DFT results

Crystal & System & Functional & Remark & Quadrupole coupling C_Q of ¹⁷O [MHz] \\
\hline
amorphous GaZnO_x (Ga/Zn = 1/2) & O atom (bonded to 2 Ga and 1 Zn; 2.78 Å from the defect) at interstitial H (charge -1; as H on metal; nearest metals Ga at 1.6 Å, Zn at 1.7 Å, Zn at 2.8 Å, Ga at 3.1 Å and Zn at 3.4 Å) & LAK on r2SCAN geometries & such values missed their lab check; a learned potential made the glass; usually not the lowest form at this charge; includes a lasting rearrangement of the glass & 4.65 \\